Computed values

HSE06 hybrid DFT predicts that As substituting for S (site 5 of 6) in Cd2Hg3ZnS6 [P3m1] (1 in 24) (remark: doubtful: the run may have ended in a false, metastable or unconverged electronic or spin state) has a calculated widest gap near the Fermi level of 0.827 eV, a net spin moment of the cell of 0.000 μB and a largest spin moment on one atom of 0.000 μB.
In experiments on undoped O2 Zr1 (phase not stated), the band gap is 5.8 eV (indirect). GGA-PBEsol gives barium at the zirconium position in O2 Zr1 [Pca2₁] (1 out of 16) a calculated widest gap near the Fermi level of 3.316 eV and a calculated gap between filled and empty levels of 3.316 eV.
DFT-LDA gives cadmium at the molybdenum position in majindeite (Mg₂Mo₃O₈) (1 out of 6) (remark: doubtful: this method may have relaxed the cell to another structure than the given one) a calculated widest gap near the Fermi level of 0.584 eV and a calculated gap between filled and empty levels of 0.584 eV.
r2SCAN meta-GGA predicts that tin at the aluminum position (site 2 of 5) in Al5 As7 In2 [Cm] (1 out of 15) has a calculated widest gap near the Fermi level of 1.398 eV and a calculated gap between filled and empty levels of 0.000 eV.
evGW0@r²SCAN gives a neutral selenium-on-tellurium antisite (site 1 of 3) in Pb4 Se1 Te3 [Pm] (32-site supercell) a calculated widest gap near the Fermi level of 0.539 eV and a calculated gap between filled and empty levels of 0.539 eV.
As measured, undoped CuAl0.5Ga0.5Se2 (alloy) has a band gap of 2.21 eV (single crystal, 10 K, from A exciton series, wavelength-modulated reflectivity). HSE06 hybrid DFT predicts that Zn substituting for Al in Cu2GaAlSe4 [I-42m] (1 in 5) has a calculated widest gap near the Fermi level of 1.359 eV and a calculated gap between filled and empty levels of 0.000 eV.
HSE06 hybrid DFT gives KTlPb2Br6 [R3] a calculated widest gap near the Fermi level of 3.178 eV and a calculated gap between filled and empty levels of 3.178 eV.
r2SCAN meta-GGA gives a neutral H interstitial in GaAl5Sb6 [R3] (48-atom cell) a calculated widest gap near the Fermi level of 1.000 eV and a calculated gap between filled and empty levels of 0.000 eV.
LC-ωPBE gives a neutral H vacancy (site 3 of 3) in NaH3O2 [Pbca] (48-atom cell) (remark: doubtful) a calculated widest gap near the Fermi level of 8.104 eV.
As measured, Mg2SiO4 (forsterite, Pnma) has a band gap of 8.8 eV. EV93 gives wadsleyite (Mg₂SiO₄) [Imma] a calculated widest gap near the Fermi level of 5.310 eV and a calculated gap between filled and empty levels of 5.310 eV.
rVV10 gives tin at the bismuth position in Bi1 F1 S1 [Pnma] (1 out of 8) a calculated widest gap near the Fermi level of 1.162 eV and a calculated gap between filled and empty levels of 0.000 eV.
r2SCAN meta-GGA gives chromium at the germanium position in scheelite-type HfGeO₄ (1 out of 4) a calculated widest gap near the Fermi level of 1.760 eV and a calculated gap between filled and empty levels of 1.760 eV.
HSE06 hybrid DFT predicts that a neutral interstitial hydrogen atom in Cs2 F6 Mo1 [P3̄m1] (27-site supercell) has a calculated widest gap near the Fermi level of 3.589 eV, a calculated gap between filled and empty levels of 0.117 eV, a net spin moment of the cell of 7 μB and a largest spin moment on one atom of 1.597 μB.
GGA-PBEsol gives zinc at the indium position (site 1 of 4) in Al1 As3 In2 [P1] (1 out of 12) a calculated widest gap near the Fermi level of 0.286 eV and a calculated gap between filled and empty levels of 0.000 eV.
Experiment gives undoped AgGaS2 (chalcopyrite, I-42d) a band gap of 2.55 eV. HSE06 hybrid DFT gives boron at the gallium position in chalcopyrite AgGaS₂ [I4̄2d] (dopant: B, 25%) a calculated widest gap near the Fermi level of 2.527 eV and a calculated gap between filled and empty levels of 2.527 eV.
mTASK gives C substituting for N (site 1 of 6) in Sc4InAlN6 [Pmm2] (1 in 24) (remark: doubtful) a calculated widest gap near the Fermi level of 0.684 eV.